Simulation summary

Compound  Space group  Case  Functional  Length of lattice vector a [Å]  Unit cell dimension c [Å]  Density [g cm⁻³]  Average nearest-neighbour interatomic distance [Å]  Minimum first-shell coordination distance d_min of Ge [Å]  Maximum first-shell Ge–neighbour separation r_max [Å]
ordered Sn0.75Ge0.25S0.5Se1.5  P3m1  under biaxial strain of -0.8% in the (0001) plane  r2SCAN+D3(BJ)  3.699  24.69  5.487  2.623  2.587  2.589